Simulation summary

r2SCAN+SOC predicts that PtAu15 (No. 187) has a density of states within about 0.4 eV of the Fermi level of 0.325 states/eV per atom.

HSE06 predicts that the Hf_Ti defect (next to 6 Ga and 6 Ti) in Ti2Ga (No. 63) (dopant: Hf, 12.5%) has a density of states within about 0.4 eV of the Fermi level of 0.553 states/eV per atom.